DFT results

- W3MoSe4S4 [#187]: r2SCAN with spin–orbit coupling (remark: The undoped crystal's own electrons and holes change the coefficient by 10 μV/K or more up to 10¹⁹ per cm³ at 900 K, and the second set's often at heavier doping and lower temperature too. Those values hang on the gap, and on giving electrons and holes the same relaxation time. r2SCAN usually makes a gap too narrow. HSE06 gives these bands a gap of 0.95 eV) intrinsic thermopower at 900 K with a scattering rate proportional to the density of states 1 uV/K
- NaPrO2 [#141], Mg_Pr center, under the most favorable growth conditions for the defect: r2SCAN with HSE06 band edges E_form (E_F at midgap) 0.69 eV
- FeZn2Al [#139]: r2SCAN with spin–orbit coupling MAE/V 0.27 MJ/m³, E_MCA 0.089 meV per magnetic atom
- R-3m Bi2Te2Se(0001) on F-43m SiC(110): r2SCAN+rVV10 with HSE06 band edges (remark: this method missed its lab check) ΔE_c (Bi2Te2Se relative to SiC) -1.51 eV
- Rb3OsO4(OH)2 [P21/m]: r²SCAN electric field gradient V_zz at Os -12.6 ×10²¹ V/m², asymmetry parameter η of the Os EFG tensor 0.62, modulus of the osmium nuclear quadrupole coupling e²Qq/h 263 MHz, highest NQR transition frequency for Os 140 MHz
- Ni12PtSb3 [#123]: r2SCAN with spin–orbit coupling MAE/V 0.058 MJ/m³, E_MCA 0.014 meV per magnetic atom
- Li2HgAlF8 [Cmmm]: r2SCAN shifted to the HSE06 gap α_direct at λ = 589 nm 43 per μm
- MgPt3B [#166]: r²SCAN electric field gradient V_zz at Pt -14.2 ×10²¹ V/m², asymmetry parameter η of the Pt EFG tensor 0.01
- Hf2N2S [#71], Nb_Hf center, under the most favorable growth conditions for the defect: r2SCAN with HSE06 band edges (remark: further charges may be stable) E_form at the VBM (q = +1) -1.03 eV, E_form at the VBM (q = 0) 1.18 eV, E_form at the VBM (q = -1) 3.67 eV, E_form at the VBM (q = -2) 6.74 eV, E_form at the VBM (q = -3) 9.75 eV
- Y12Co6Zn [#204]: r²SCAN elastic constant C44 29.0 GPa
- Zr57Pd43 amorphous alloy: r²SCAN (remark: a learned potential made the glass; the density missed its lab check) mean coordination by solid-angle shells 12.223, mean bond length by solid-angle shells 3.031 Å
- Ba5Pt2Au5 [#12]: r²SCAN electric field gradient V_zz at Pt 24.5 ×10²¹ V/m², asymmetry parameter η of the Pt EFG tensor 0.08
- HfNbMnFe [#99]: r2SCAN with spin–orbit coupling MAE/V 0.30 MJ/m³, E_MCA 0.11 meV per magnetic atom
- I4/mmm Bi2O2Te(101) on P2/c LuTaO4(010): r2SCAN+rVV10 interfacial dipole shift -0.27 eV
- pyrochlore Hg2Os2O7: r²SCAN modulus of the osmium nuclear quadrupole coupling e²Qq/h 105 MHz, highest NQR transition frequency for Os 54.6 MHz
- C10H12Cl2O4 [#14]: r2SCAN+rVV10 shifted to the HSE06 gap Abbe number (ν_d) 13
- Mo2CoIr [Pmm2], 193Ir Mössbauer spectrum: r²SCAN Ir quadrupole splitting -0.81 mm/s, electric field gradient V_zz at Ir -4.90 ×10²¹ V/m², asymmetry parameter η of the Ir EFG tensor 0.67
- Sr3Pt2Sn3 [C2/m]: r²SCAN electric field gradient V_zz at Pt 36.7 ×10²¹ V/m², asymmetry parameter η of the Pt EFG tensor 0.46
- K2C2O4·H2O [#15], holes: HSE06 with spin–orbit coupling (remark: The holes are so heavy that they may hop rather than move in bands, which the calculation assumes) peak τ-scaled power factor σS²/τ at 300 K 5.9 ×10¹⁰ W/(m K² s)
- Ba6PdP2 [C2/m]: r2SCAN+rVV10 V/N 47.7 Å³/atom
- CuAuIn2 [Amm2], 197Au Mössbauer spectrum: r²SCAN Au quadrupole splitting 1.94 mm/s, electric field gradient V_zz at Au 18.3 ×10²¹ V/m², asymmetry parameter η of the Au EFG tensor 0.10
- LaAu4Ge2 [P42/mnm]: r²SCAN electric field gradient V_zz at Au 3.65 ×10²¹ V/m², asymmetry parameter η of the Au EFG tensor 0.95
- γ-WO3, Gd_W center, 4e site, x = 0.03, y = 0.03, z = 0.28, in the growth limit that most favours the defect: r2SCAN with HSE06 band edges E_form at the VBM (q = +3) 2.66 eV, E_form at the VBM (q = -3) 9.63 eV
- MgAl2O4 [P3m1]: r²SCAN (remark: signs depend on the cell's orientation) lattice-mediated part of the Pockels coefficient r33 0.04 pm/V, lattice-mediated part of the Pockels coefficient r22 -0.04 pm/V, lattice-mediated part of the Pockels coefficient r51 -0.05 pm/V, lattice-mediated part of the Pockels coefficient r13 0.00 pm/V